First-principles data

crystal; space group; system; theory; remark; surface energy γ [J m-2]
PtPd4Cu4; I4/mmm; (001) surface, 3.7 Å film; r2SCAN; -; 1.77
orthorhombic Ag1 Co1 F4; Cmmm, #65; (010) surface, 7.2 Å slab; r2SCAN+rVV10; "not the ground state; doubtful: it includes the strain energy of another functional's geometry"; 0.31
SrWGaO5; C2/c; (110) surface, 10.3 Å film; PBEsol; -; 0.80
tetragonal Au1 Ba2 Ge1 Ir1; P4/nmm, #129; (110) surface, 8.7 Å slab; r2SCAN; doubtful: it includes the strain energy of another functional's geometry; 0.60
orthorhombic Co5 Nb1; Cmmm, #65; (100) surface, 3.6 Å slab; r2SCAN; -; 2.42
monoclinic Co1 Ni2 Ru3; Cm, #8; (010) surface, 3.9 Å slab; PBEsol; -; 3.06
Ca2Pd6Ge3; P-62m; (10-10) surface, 18.9 Å film; r2SCAN; -; 1.04
hexagonal ordered Zr₀.₅Ti₀.₅As; P6₃mc, #186; (112̄0) surface, 5.5 Å slab; HSE06; doubtful: it includes the strain energy of another functional's geometry; 1.48
tetragonal Mo4 Rh1 V5; P4/mmm, #123; (110) surface, 6.4 Å slab; PBEsol; -; 2.97
orthorhombic C4 Ni1 Sc3; Immm, #71; (100) surface, 8.5 Å slab; MACE-MPA-0 (machine-learned potential); -; 2.03
Fe2P2O7; C2/m; (010) surface, 8.0 Å film; r2SCAN+rVV10; doubtful: the cells may differ in a second way, such as a distortion that only some of them made, so their differences needn't come from the stated change; 0.56
tetragonal Ca1 N2 Si1; I4̄2d, #122; (110) surface, 9.2 Å slab; r2SCAN+D3(BJ)-ATM; -; 1.81
tetragonal Cr1 V7; I4/mmm, #139; (100) surface, 8.3 Å slab; PBEsol; -; 2.75
rhombohedral V7 W6; R3̄m, #166; (101̄1) surface, 4.2 Å slab; PBEsol; -; 3.28
orthorhombic Bi4 Sb1 Y5; Immm, #71; (100) surface, 6.6 Å slab; HSE06; doubtful: it includes the strain energy of another functional's geometry; 1.12
tetragonal As1 Nb1 O1 Y1; P4/nmm, #129; (100) surface, 7.9 Å slab; HISS; doubtful: it includes the strain energy of another functional's geometry; 1.63
orthorhombic Mg2 Sc1 Sn3; Cmmm, #65; (010) surface, 14.3 Å slab; BEEF-vdW; -; 0.50
V-phase Sc₂AlSi₂; -; (100) surface, 16.4 Å slab; r2SCAN; -; 1.54
In2HfCl2Br4; C2/m; (001) surface, 11.9 Å film; r2SCAN+SOC; doubtful: it includes the strain energy of another functional's geometry; 0.05
TiRhCu2; I4/mmm; (100) surface, 5.3 Å film; WC; -; 2.66
tetragonal Al2 Ba1 Te4; P4/nbm, #125; (100) surface, 4.2 Å slab; BLYP+D3; doubtful: it includes the strain energy of another functional's geometry; 0.37
rutile SnO2; P42/mnm; (101) surface, 5.3 Å film; r2SCAN; -; 1.63
rhombohedral C1 Sb1 Ti2; R3̄m, #166; (112̄0) surface, 9.6 Å slab; r2SCAN; -; 1.68
tetragonal Ru1 V8; I4/mmm, #139; (110) surface, 12.6 Å slab; HSE06; doubtful: it includes the strain energy of another functional's geometry; 2.98